Calculated properties

formula, space group, case, functional, result
Ag2TaAsO6, #2, in the unit cell of Ag2VAsO6, HSE06, calculated electronic band gap 3.24 eV
MgY3N, #221, -, SCAN+rVV10, atomic volume 22.9 Å³/atom